Computed values

Crystal; Space group; System; Theory; Remark; Result
second transition state in the aqueous cleavage of the B-O bond of B(OH)2-OSi(OH)3 (a cluster model of borosilicate glass) by acid hydrolysis with H3O⁺; -; "3 further explicit waters, etchant at 1 mol/L, associative path; at this point: H transfer"; B3LYP-D4/C-PCM; -; "length of the B–O bond to the leaving group 1.540 Å; magnitude of the imaginary frequency ν‡ 368 cm⁻¹"
NH3 adsorbed on amorphous Si3N4 with 4.3 F and 4.3 NH per nm²; -; undissociated, 0.86 molecules/nm²; r²SCAN+rVV10; "one small patch, and a learned potential made the glass; the surface is metastable, as it has a lower form"; "d_min(N_ads-Si_surf) 2.01 Å; minimum H···N distance of the N–H···N hydrogen bonds donated by the adsorbate 2.07 Å; largest change in d(N–H) from the free to the adsorbed molecule 0.011 Å"
gaseous ZrCl(OH)3; -; name: chlorotrihydroxozirconium; B2GP-PLYP-D3(BJ)//ωB97X-D3(BJ); not checked against measurements; vertical ionization potential 11.04 eV
the aqueous cleavage of the Si-Cl bond of Si(SiH3)3-Cl (a cluster model of silicon after a halogen's etch) by water (helped by NH3); -; 3 further explicit waters, etchant at 1 mol/L, associative path; PBE0-D3(BJ)/SMD//B3LYP-D4; "this method missed its lab check; rough, as its top isn't a saddle"; "ΔG‡ at 25 °C (maximum rise in G from the reactants or any prior minimum) 32.1 kJ mol⁻¹; log₁₀(k_TST/s⁻¹) per bond (25 °C, [etchant] = 1 M) 7.2"
gas-phase dissociation ZnCl2(OMe2)⁺ → ZnCl(OMe2) + Cl⁺; -; -; ωB97M-V//ωB97X-D3(BJ); not checked against measurements; dissociation energy at 0 K 7.57 eV
neutral loss of OH on electron ionization of gaseous RuCl(OH) (products: RuCl⁺ + OH + 2 e⁻); -; -; CCSD(T)//ωB97X-D3(BJ); not checked against measurements; thermochemical threshold at 0 K 12.05 eV
NiSi(010) (clean surface, Pnma indexing, b = shortest axis); -; "surface Ni atom (bonded to 4 Si, and to 2 C of the adsorbate; 0.2 Å above the adsorbate-free surface's top heavy atom) beside intact adsorbed CoCp(CO)2, adsorbate coverage of 0.89 per nm²"; PBEsol ΔSCF on r²SCAN+rVV10 geometries; "its lab check passed, but had no case like this; the thin slab distorts; the surface is metastable, as it has a lower form; partly dissociated, with a bond stretched by over 18%; its calibration, in a metal, may not carry over; a bond of the surface opens"; EB(Ni 2p3/2) (EF = 0, calibrated to one experimental line) 853.06 eV
4H-carborundum; -; diffusion of silicon-site tellurium via silicon vacancies, path: the lowest for long-range travel within one plane, charge +1; DFT-r2SCAN; "a rival form or path lies close; the supercell may bias an open shell's anisotropy; not checked against measurements"; "strain derivative of the migration barrier for biaxial strain in the (001) plane (tensile positive) -319 meV/%; minimum strain derivative of the migration barrier over orientations, uniaxial stress along [100] (tensile strain positive) -204 meV/%; maximum strain derivative of the migration barrier over orientations, uniaxial stress along [100] (tensile strain positive) 5 meV/%"
HF adsorbed on bare zinc-blende ZnS(110); -; coverage 0.82 per nm², intact; RPBE-D3//r²SCAN+rVV10; the same calculation in r2SCAN+rVV10 missed its lab check; adsorption energy, negative when adsorption is favourable -0.46 eV
Nb/N co-substituted polar orthorhombic HfO2, Nb at 3.12% of the cation sublattice and N at 1.56% of the anion sublattice; -; fully relaxed at zero stress, one Hf31NbO63N special quasirandom structure, uniform switching path that exchanges the polar and spacer layers; DFT-r2SCAN; not checked against measurements; "E_reversed − E_initial (dopants fixed in place) 0.6 meV per formula unit; half the switched polarization along c 52.5 μC/cm²"
gas-phase reaction Fe(CO)4(PF3) → Fe(CO)4 + PF3; -; -; ωB97M-V//PBE0-D3(BJ); "this method missed its lab check; unsure, as CCSD(T) disagrees; a ground state's spin is unsure"; "bond dissociation energy at 298 K (as an enthalpy) 139.2 kJ mol⁻¹; ΔG_rxn at 298 K and 1 bar 83 kJ mol⁻¹; ΔG_rxn at 500 K and 1 bar 43 kJ mol⁻¹; ΔG_rxn at 700 K and 1 bar 3 kJ mol⁻¹"
rutile GeO2; P42/mnm; In on Ge's site; r²SCAN with HSE06 band edges + a polaron self-interaction correction; "such peaks were too low in GaN; this method missed its lab check on levels"; free-to-bound emission peak (radiative electron capture, initial q = 0) 2.04 eV
AlMe2Cl adsorbed on hydroxylated monoclinic HfO2(001), with 7.6 bridging OH per nm²; -; undissociated, 0.95 molecules/nm²; ωB97M-V//r²SCAN+rVV10; not checked against measurements; Ead with ½ E([AlMe2Cl]2) as the gas-phase reference -1.64 eV
clean amorphous InGaZnO4; -; "C atom (in C2H6Al; bonded to 3 H and Al, and to Zn of the surface) of reacted AlMe3 (split into C2H6Al (on O and Zn) and CH3 (on In)), adsorbate coverage of 0.86 per nm²"; r²SCAN ΔSCF on r²SCAN+rVV10 geometries; "not checked against measurements; one small patch, and a learned potential made the glass; other products may be lower"; "C 1s binding energy shift relative to C bonded to 3 H and Al in gas-phase trimethylaluminum 0.60 eV; initial-state term of the carbon 1s core-level shift (CLS), taking carbon bonded to 3 H and Al in an isolated Al(CH₃)₃ molecule as zero 2.07 eV; final-state (screening) part of the C 1s shift (relative to C bonded to 3 H and Al in gaseous AlMe3) -1.47 eV"
BBB_ads → B2_ads + B_ads on silicon-terminated tetragonal WSi2(112); -; -; harmonic transition-state theory on rev-vdW-DF2; "this method missed its lab check on barriers; an adsorbed atom has sunk below the surface; the surface itself rearranges; a lower path, on which other bonds change too, may exist; only an estimate, as no saddle converged"; common logarithm of the rate constant of the back reaction in s⁻¹ per site, at 300 °C and unit coverages 5.8
CsCl-type RuAl(110) / CsCl-type RhAl(110) junction; -; ordered bottom → top, strained ≤0.1%, close-packed directions in parallel; r²SCAN + Landauer transport; "this method missed its lab check on sharp joins of pure metals; an idealized interface; it has moments that may be an artifact"; "RA product 2.74 fΩ m²; average reflection probability for electrons incident from the lower RuAl 82.9 %; mean reflection probability, electrons incident from upper RhAl 43.5 %; area-normalised Landauer conductance, G/A 0.2308 ×10¹⁵ S/m²"
a-InGaZnO (In:Ga:Zn = 3:1:1); -; "13 O atoms (those within 4 Å of the defect) at an O vacancy holding one H (charge -1; as H on metal; the missing O was bonded to 2 In and 2 Zn; nearest metals Zn at 2.0 Å, In at 2.3 Å, In at 2.4 Å, Ga at 2.5 Å and Zn at 2.6 Å)"; DFT-r2SCAN; "not checked against measurements; a learned potential made the glass; it may ionize in a larger cell; metals trap two of the electrons, and in HSE06 such forms are almost never as stable as charge +1; without the cell's charged background, about 0.2 eV higher per unit of positive charge"; average initial-state O 1s BE shift vs. the same atoms in the defect-free cell 0.01 eV
the reaction Ir(PF3)2* → Ir(PF3)* + PF3* on Al/Ir-terminated IrAl(110); -; -; rev-vdW-DF2; this method puts whole depositions too far uphill; reaction energy with each species adsorbed separately 0.10 eV
Ga-doped SiGe (F-43m, 7.3×10²⁰ cm⁻³, 3.12% of Ge sites substituted); -; periodically doped ordered alloy, neutral impurities, r2SCAN cell parameters from before doping, excluding SOC; HSE06 on r²SCAN geometries; this method missed its lab check; "optical effective mass of the undoped host at the same hole concentration in the rigid-band approximation 0.323 mₑ; rigid-band unscreened plasma energy of the pristine host at equal hole density 1.77 eV"
substitutional Ag on Al sites at the Σ3 (112)[1-10] STGB in CsCl-structured RuAl; -; solute coverage 1.15 atoms/nm²; DFT-r2SCAN; a lower, rearranged form isn't counted; "closest Ag-Al approach 2.55 Å; closest Ag-Ru approach 2.63 Å; Bader charge on the silver solute -0.40 e; additional expansion perpendicular to the boundary plane vs. the clean boundary 0.01 Å"
interstitial H near the interface of SiO2 on Si0.75Ge0.25(001) strained to Si; -; 2.0 Å into the amorphous SiO2 from interface 2, bonded to 1 O at charge +1, bonded to 1 H at charge -1, Fermi level at the VBM of Si0.75Ge0.25, against H2 molecules; HISS; "one site in one model; the defect moves or rebonds away from this site; not checked against measurements"; formation energy of the 0 charge state 1.42 eV
(111) surface of silicon with one F atop every top-layer Si atom; -; "etch step (*Si)SiF3 + *Si-F → *Si + *Si + SiF4(g) (SiF4 leaving, with a neighbour's F; once the site has reacted with 2 F2), surface unit cell of 1.15 nm²"; r²SCAN+rVV10; "not checked against measurements; an adsorbed atom starts beneath the surface"; ΔEr for forming the adsorbed products, before they desorb -0.30 eV
antiphase boundary on (1 1 0) with displacement vector 1/2[1 -1 0] in L12 Al3Sc; -; -; RPBE; not checked against measurements; excess energy per unit area of the APB 0.528 J m⁻²
half-cell reaction [VOCl(OH)(H2O)3]⁺ + H⁺ + e⁻ → [VOCl(H2O)4]⁺ in water; -; -; ωB97M-V/SMD//B3LYP-D4 with 12 explicit outer waters; the method's mean absolute error on like measurements is 0.19 V; standard redox potential (vs. SHE) 1.58 V
CH2CHCCH adsorbate on the Al/Rh-terminated RhAl(110) facet; -; -; detailed balance with unit sticking on rev-vdW-DF2; this method missed its lab check on binding energies; "log10 of the thermal desorption rate constant k_des in s⁻¹ at 200 °C -5.8; log10 of the thermal desorption rate constant k_des in s⁻¹ at 300 °C -1.5; log10 of the thermal desorption rate constant k_des in s⁻¹ at 400 °C 1.5"
aqueous-phase silicon–oxygen bond scission by HF2⁻ in silicon oxynitride modeled as the Si(NH2)3-OSiH3 cluster; -; plus 3 explicit H2O, etchant conc. 1 M, proceeding associatively; r²SCAN-D4/SMD//B3LYP-D4; "this method missed its lab check; the change with temperature is unreliable; probably overstates the barrier, as another protonated group would leave first"; log₁₀(k_TST/s⁻¹) per bond (80 °C, [etchant] = 1 M) 0.6
gaseous CuCp(NMe3); -; name: (cyclopentadienyl)(trimethylamine)copper; ωB97M-V without VV10//ωB97X-D3(BJ); not checked against measurements; static isotropic electronic polarizability α_iso 18.6 Å^3
one Li atom on free-standing monolayer h-BN with a single B vacancy, at 6% biaxial tension; -; -; rev-vdW-DF2 on r²SCAN+rVV10 geometries; "not checked against measurements; leaving the opening costs more"; through-sheet diffusion barrier from where the atom lands 0.61 eV
the gas-phase reaction CH3CH2SH + SiF(OSiH3)3 → HF + Si(OSiH3)3(SCH2CH3); -; "second reactant: a molecular model of a fluoride; surface modeled: silica"; PBE0-D3(BJ)//ωB97X-D3(BJ); not checked against measurements; activation enthalpy ΔH‡ at 298 K for the singlet pathway from isolated reactants 142.8 kJ mol⁻¹
hafnium(IV) silicate (HfSiO4); I41/amd; substitutional molybdenum on the silicon site; r²SCAN with HSE06 band edges; "less sure for a partly filled d or f shell; an unsure finite-size correction; the carriers may be the host's own; a charge may not be stable; the host's gap may be too narrow"; "charge-state transition level (-3/-4) referenced to the VBM 6.56 eV; charge-state transition level (-3/-4) under the CBM 0.69 eV"
bare molybdenum(110); -; "reaction HfCl4 → HfCl4* (between the inhibitors) at a full inhibitor layer of 3-hexyne (bound by hexyne → C6H9* + ½ H2; 3.3 per nm²), less one molecule per cell,, 1.54 nm² surface unit cell"; rev-vdW-DF2//r²SCAN+rVV10; not checked against measurements; reaction energy from the separated reactants to the adsorbed products -1.67 eV
Ca-doped Sr2TiO4 (Ruddlesden-Popper phase, 4 Sr replaced per 4 formula units); -; lowest-energy config. found, stress = 0, SG P-421m; r²SCAN+rVV10; not checked against measurements; calculated energy gap 2.49 eV